Crystal & Symmetry & System & Functional & Remark & Result \\
\hline
chalcopyrite CuInS2 & I-42d, tetragonal & (001) plane strained biaxially by +2% & r2SCAN & - & frequency of the lowest Γ-point optical mode (negative values denote imaginary frequencies) 71.63 1/cm \\
Cs2HgGeSe4 & I-42m & -3.6% uniaxial strain along [110], other dimensions held & r2SCAN & - & frequency of the lowest Γ-point optical mode (negative values denote imaginary frequencies) 34.50 1/cm; mean electronic dielectric constant ε_∞ 5.251; isotropically averaged refractive index n(λ → ∞) 2.292 \\
LaHgSbO & P4/nmm & on the lattice of LaHgAsO & PBEsol & - & frequency of the lowest Γ-point optical mode (negative values denote imaginary frequencies) 55.05 1/cm \\
HfGe3Zr4N2 & Fmmm, orthorhombic & - & r2SCAN & - & frequency of the lowest Γ-point optical mode (negative values denote imaginary frequencies) -167.8 1/cm \\
Li3Sb & Fm-3m, cubic & - & HSE06 & - & frequency of the lowest Γ-point optical mode (negative values denote imaginary frequencies) 169.8 1/cm \\
ordered RaSr0.5Ca0.5Br4 & C2/m, monoclinic & +2% [010] uniaxial strain & r2SCAN & - & frequency of the lowest Γ-point optical mode (negative values denote imaginary frequencies) -39.58 1/cm; mean electronic dielectric constant ε_∞ 3.103; isotropically averaged refractive index n(λ → ∞) 1.762 \\
Ba2Nb2O7 & C2/m, monoclinic & -3% [010] uniaxial strain & r2SCAN & - & frequency of the lowest Γ-point optical mode (negative values denote imaginary frequencies) 57.85 1/cm; mean electronic dielectric constant ε_∞ 3.123; isotropically averaged refractive index n(λ → ∞) 1.767 \\
Na2CaGeCl6 & R3 & - & PBEsol & - & frequency of the lowest Γ-point optical mode (negative values denote imaginary frequencies) 76.99 1/cm; mean electronic dielectric constant ε_∞ 3.324; isotropically averaged refractive index n(λ → ∞) 1.823; extraordinary minus ordinary refractive index 0.007 \\
ordered Cd0.2Hg0.8Se0.6Te0.4 & Imm2, orthorhombic & (001) plane strained biaxially by -0.8% & Stillinger-Weber (force field) & - & frequency of the lowest Γ-point optical mode (negative values denote imaginary frequencies) 33.70 1/cm \\
Ga7Sb5As2 & R3m, rhombohedral & under an applied pressure of 2 GPa & PBEsol & - & frequency of the lowest Γ-point optical mode (negative values denote imaginary frequencies) 26.94 1/cm \\
Zr2MoAu & Fm-3m, cubic & (001) plane strained biaxially by +1% & EAM (force field) & - & frequency of the lowest Γ-point optical mode (negative values denote imaginary frequencies) 102.5 1/cm \\
TaTi5Rh2 & P-4m2, tetragonal & - & PBEsol & - & frequency of the lowest Γ-point optical mode (negative values denote imaginary frequencies) 110.1 1/cm \\
ordered LiInSe1.5Te0.5 & C2, monoclinic & - & PBEsol & - & frequency of the lowest Γ-point optical mode (negative values denote imaginary frequencies) 51.67 1/cm; mean electronic dielectric constant ε_∞ 6.503; isotropically averaged refractive index n(λ → ∞) 2.550 \\
ordered Mg0.25Zn0.75Se0.75Te0.25 & Amm2, orthorhombic & (001) plane strained biaxially by +1.5% & PBEsol & - & frequency of the lowest Γ-point optical mode (negative values denote imaginary frequencies) 47.64 1/cm \\
Ti2Pt2GaSb & I-42d, tetragonal & - & PET-OMat-S (machine-learned potential) & - & frequency of the lowest Γ-point optical mode (negative values denote imaginary frequencies) 87.61 1/cm; average lattice thermal conductivity at 300 K 13.12 W/m-K; lattice thermal conductivity perpendicular to the c axis at 300 K 13.65 W/m-K; κ_ph ∥ c at 300 K 12.05 W/m-K; average κ_L at 300 K (isotopically pure) 13.27 W/m-K \\
Cs2AuCl & R3m, rhombohedral & - & PET-MAD-S 1.6 (machine-learned potential) & - & frequency of the lowest Γ-point optical mode (negative values denote imaginary frequencies) 45.83 1/cm \\
Ga3BP3Sb & Amm2, orthorhombic & using the Al3BP3Sb cell parameters & HSE06 & - & frequency of the lowest Γ-point optical mode (negative values denote imaginary frequencies) 82.54 1/cm \\
TiIrPt & P6_3/mmc, hexagonal & - & PET-OMAD-S (machine-learned potential) & - & frequency of the lowest Γ-point optical mode (negative values denote imaginary frequencies) 86.56 1/cm \\
ordered Ga0.625Al0.375Sb & P3m1, trigonal & - & PET-OMat-S (machine-learned potential) & - & frequency of the lowest Γ-point optical mode (negative values denote imaginary frequencies) 22.75 1/cm; average lattice thermal conductivity at 300 K 17.52 W/m-K; lattice thermal conductivity perpendicular to the c axis at 300 K 19.41 W/m-K; κ_ph ∥ c at 300 K 13.73 W/m-K; average κ_L at 300 K (isotopically pure) 17.76 W/m-K \\
L12 TiPd3 & Pm-3m, cubic & (111) plane strained biaxially by -1.5% & r2SCAN & - & frequency of the lowest Γ-point optical mode (negative values denote imaginary frequencies) 137.2 1/cm \\
BiGaO3 & Cm, monoclinic & under an applied pressure of 12 GPa & r2SCAN+D3(BJ)-ATM & doubtful: the cell may not be fully relaxed & frequency of the lowest Γ-point optical mode (negative values denote imaginary frequencies) 29.12 1/cm; mean electronic dielectric constant ε_∞ 5.548 \\
Y3Ru2Au & P4/mmm & - & PET-OMat-S (machine-learned potential) & - & frequency of the lowest Γ-point optical mode (negative values denote imaginary frequencies) 52.35 1/cm \\
Hg3SeTe2 & I-4m2, tetragonal & -0.75% [100] uniaxial strain & Stillinger-Weber (force field) & - & frequency of the lowest Γ-point optical mode (negative values denote imaginary frequencies) 45.22 1/cm \\
Co2PtNi & I4/mmm, tetragonal & (100) plane strained biaxially by -3% & PBEsol & - & frequency of the lowest Γ-point optical mode (negative values denote imaginary frequencies) 162.9 1/cm \\
kesterite Cu2ZnSnS4 & - & +3% uniaxial deformation along [001], cell otherwise fixed & HSE12s & - & frequency of the lowest Γ-point optical mode (negative values denote imaginary frequencies) 75.68 1/cm \\
V2Ga3 & C2/m & on the lattice of V2Al3 & SevenNet-l3i5 (machine-learned potential) & doubtful: it relaxed to a cell whose proportions differ from the given one's by over 8% & frequency of the lowest Γ-point optical mode (negative values denote imaginary frequencies) 114.4 1/cm \\
Na3Cd2Cl7 & I4/mmm, tetragonal & - & r2SCAN & - & frequency of the lowest Γ-point optical mode (negative values denote imaginary frequencies) -93.53 1/cm; mean electronic dielectric constant ε_∞ 2.765; isotropically averaged refractive index n(λ → ∞) 1.663; extraordinary minus ordinary refractive index -0.013 \\
MgAu2Al & P4/mmm, tetragonal & - & MACE-MPA-0 (machine-learned potential) & - & frequency of the lowest Γ-point optical mode (negative values denote imaginary frequencies) 36.13 1/cm \\
MnCo & Pmma & +0.5% biaxial strain in the (001) plane & PET-OMat-S (machine-learned potential) & - & frequency of the lowest Γ-point optical mode (negative values denote imaginary frequencies) 157.8 1/cm \\
Zn5S4Te & R3m & at 1.5 GPa & Stillinger-Weber (force field) & - & frequency of the lowest Γ-point optical mode (negative values denote imaginary frequencies) 48.68 1/cm \\
BeCdGe2As4 & I-4 & - & r2SCAN & - & frequency of the lowest Γ-point optical mode (negative values denote imaginary frequencies) 70.92 1/cm; average lattice thermal conductivity at 300 K 14.57 W/m-K; lattice thermal conductivity perpendicular to the c axis at 300 K 15.42 W/m-K; κ_ph ∥ c at 300 K 12.89 W/m-K; average κ_L at 300 K (isotopically pure) 15.16 W/m-K \\
PtTe & R-3m, rhombohedral & -2.4% [1-100] uniaxial strain & rev-vdW-DF2 & - & frequency of the lowest Γ-point optical mode (negative values denote imaginary frequencies) 88.76 1/cm \\